Computed values

| crystal | space group | case | method | remark | result |
|---|---|---|---|---|---|
| (100)-oriented CaPd2Zn2 surface | I4/mmm | 6.1-Å-thick slab | PBEsol | doubtful | DOS within ~0.2 eV of EF 0.385 states/eV per atom |
| Sc3Pd2Cu | P4/mmm | - | HSE06 | - | DOS within ~0.2 eV of EF 0.497 states/eV per atom |
| (10-10)-oriented Hf2VC3 surface | P-3m1 | 8.2-Å-thick slab | LDA | - | DOS within ~0.2 eV of EF 0.475 states/eV per atom |
| Ta4ZnGaC2 | P-6m2 | (11-20) surface, 7.7 Å film | HISS+SOC | - | DOS within ~0.2 eV of EF 0.331 states/eV per atom |
| (100)-oriented CaIrFeGe2 surface | I-4m2 | 8.1-Å-thick slab | PBEsol | - | DOS within ~0.2 eV of EF 0.763 states/eV per atom; electron spin polarization in an energy window around EF -27.63 %; largest on-site spin moment 2.216 μ_B |
| Pt3Au | Pmmm | (110) surface, 9.1 Å film | TASK | - | DOS within ~0.2 eV of EF 1.325 states/eV per atom |
| (100)-oriented Zr2ZnIn surface | I4/mmm | 10.8-Å-thick slab | r2SCAN | - | DOS within ~0.2 eV of EF 0.955 states/eV per atom |
| NbGeAs | P4/nmm | - | HSE06 | - | DOS within ~0.2 eV of EF 0.227 states/eV per atom |
| Hf2Rh6C | Fm-3m | (111) surface, 18.3 Å film | HSE06 | - | DOS within ~0.2 eV of EF 0.605 states/eV per atom |
| Sr2ZnGeN | P21/m | - | HISS | - | DOS within ~0.2 eV of EF 0.409 states/eV per atom |
| V4MoIr5 | P4/mmm | (110) surface, 7.7 Å film | r2SCAN+SOC | - | DOS within ~0.2 eV of EF 1.064 states/eV per atom |
| (001)-oriented FePt3Ga surface | C2/c | 8.7-Å-thick slab | r2SCAN | - | DOS within ~0.2 eV of EF 0.533 states/eV per atom; electron spin polarization in an energy window around EF -23.46 %; largest on-site spin moment 3.539 μ_B |